a photodiode's simulation (drift-diffusion, with HSE06's gap and AMSET on r2SCAN's bands) run on Ba3Y4O9 (space group R3, no. 146), wavelength: 355, thickness: 2000, diameter: 50, bias: 3, gap: HSE06, bands: semilocal finished: quantum efficiency at 355 nm = 0.00 %, bandwidth-efficiency product = 0.00 GHz
a photodiode's simulation (drift-diffusion, with HSE06's gap and AMSET on r2SCAN's bands) run on Mg5CdS6 (space group P31m, no. 157), wavelength: 355, thickness: 2000, diameter: 80, bias: 5, gap: HSE06, bands: semilocal finished: quantum efficiency at 355 nm = 0.00 %, bandwidth-efficiency product = 0.00 GHz